First-principles data

- (10-10) ZnSi2CN2 surface [P63mc]: r2SCAN+rVV10 surface energy 2.23 J/m2